Simulation summary

Zr6Al2P (space group P31m, #157), neutral antisite Zr on the Al sublattice, pure-element reservoirs, 54-atom supercell / DFT (LDA) (remark: doubtful: it includes the strain energy of another functional's geometry) / energy of formation: 1.28 eV
ordered Ba0.75Ca0.25 (space group P4/mmm, #123), neutral antisite Ba on the Ca sublattice, 32-site supercell, μ_Ca at the Ca-rich limit / DFT-PBEsol / energy of formation: -0.09 eV
infinite-layer barium cuprate, neutral Ba vacancy defect, pure-element reservoirs, 32-atom supercell / DFT (LDA) (remark: doubtful: it includes the strain energy of another functional's geometry) / energy of formation: 8.20 eV
Zr2Pd2Ag2InAl (space group P-4m2), neutral Al-on-Zr antisite (14-fold site), 32-atom cell, from the pure elements / DFT (r2SCAN) / energy of formation: 1.27 eV
MgRu2Sn2 (space group P4/mbm, #127), neutral Ru vacancy defect, pure-element reservoirs, 30-atom supercell / DFT-PBEsol / energy of formation: 0.16 eV
SrZnGa (space group Imm2), neutral Ga vacancy, 24-atom cell, from the pure elements / DFT (r2SCAN) / energy of formation: 1.60 eV
NbMnRuIr (space group F-43m, #216), neutral antisite Nb on the Ru sublattice, pure-element reservoirs, 32-atom supercell / DFT-PBEsol / energy of formation: 0.21 eV
Ba4SbS2 (space group P2_1/m, #11), neutral interstitial H atom, pure-element reservoirs, 28-atom supercell / DFT-PBEsol / energy of formation: -1.05 eV
ScHf3Te8 (space group C2/m, #12), neutral antisite Sc on the Hf sublattice (site 1 of 2), pure-element reservoirs, 24-atom supercell / r2SCAN+D3(BJ) (remark: doubtful: a label or description may not fit the structure that was computed) / energy of formation: -0.29 eV
KSb2Se4 (space group P-1, #2), neutral antisite Se on the Sb sublattice (5-fold site), pure-element reservoirs, 28-atom supercell / DFT-PBEsol / energy of formation: 1.52 eV
In4AsSb3 (space group I-42m), neutral In-on-As antisite, 32-atom cell, from the pure elements / DFT-PBEsol (remark: doubtful: the k-mesh, or the interpolation on it, may be too coarse) / energy of formation: 1.17 eV
K2PbZrTe4 (space group P2/m, #10), neutral antisite Pb on the Te sublattice (next to 3 K, 1 Pb and 2 Zr), pure-element reservoirs, 32-atom supercell / r2SCAN+rVV10 / energy of formation: 2.90 eV